Calculated properties

compound, symmetry, method, remark, result
Pb2 S1 Se1, Fd-3m, PBE, doubtful: the gap is so narrow that the bands may be inverted, electron effective mass m* 0.11 m0
Co1 Fe3 Ni5 Pd3, Pmm2, MACE-MPA-0 (machine-learned potential), -, ΔHf -0.04 eV/atom